First-principles data

When KLiNb2O6 (space group R32) (at 16 GPa) is calculated with DFT-PBEsol, the hole mass (harmonic mean over directions) is 1.539 m_e. We ran DFT-PBEsol on InAlN2 (indium aluminum nitride) (space group P3m1) and found that its hole mass (harmonic mean over directions) is 0.398 m_e.